Calculated properties

| Formula | Case | Functional | Remark | Solute binding energy at the most stable site relative to a substitutional site in bulk Cu, negative if bound [eV] |
|---|---|---|---|---|
| Al at the Σ7 (321)[-111] symmetric tilt grain boundary in fcc Cu | one solute atom per 0.96 nm² | DFT-PBEsol | the same calculation in r2SCAN missed its lab check | -0.18 |